First-principles data

crystal, symmetry, theory, result
trigonal CoAs2O6, "P-31m, No. 162", r2SCAN+U, shear modulus 86 GPa; modulus of elasticity in tension 221 GPa
monoclinic NaYMnWO6, "P21, No. 4", r2SCAN meta-GGA, E(lowest non-altermagnetic order) − E(lowest altermagnetic order) -4.8 meV per magnetic atom
monoclinic MgCo4(TeO3)4Cl2, "C2/c, No. 15", r2SCAN+U+rVV10, theoretical electronic band gap 3.23 eV
tetragonal SrH(OH), "P4/nmm, No. 129", AFQMC on the volume (with the RPA's size correction), bulk modulus K calculated with AFQMC 57.5 GPa; V_AFQMC 11.28 Å^3/atom; volume correction ΔV/V from AFQMC -1.4 %
orthorhombic Zr3Te4, "Cmmm, No. 65", derived from the RPA on formation and cohesion (on r2SCAN's orbitals), RPA heat of formation per unit mass 0.792 kJ/g
cubic TaRe, "Pm-3m, No. 221", r2SCAN meta-GGA, magnetic moment per atom 0.00 μB/atom
ScNiSi, Pnma, r2SCAN meta-GGA, crystal density 4.95 g/cm3; E_hull (compound itself excluded from the hull) -45 meV per atom; cohesive energy of the solid 5.36 eV atom⁻¹; D(EF) 0.43 per eV per atom
monoclinic Cu2Ga2Te3Se(0 0 1), "C2, No. 5", r2SCAN+rVV10, surface energy 0.58 J m-2
tetragonal Mn2AlSi(1 1 2), "I4/mmm, No. 139", r2SCAN meta-GGA, electron work function 4.58 eV
orthorhombic ScTi2N2, "Immm, No. 71", r2SCAN meta-GGA, V/N 12.3 Å^3/atom
orthorhombic Sr3TeO4Br2, "Amm2, No. 38", r2SCAN meta-GGA, crystal density 4.75 g/cm3; E_hull (compound itself excluded from the hull) -3 meV per atom; cohesive energy of the solid 4.62 eV atom⁻¹
trigonal V5Cr, "P-3m1, No. 164", r2SCAN meta-GGA, V/N 13.2 Å^3/atom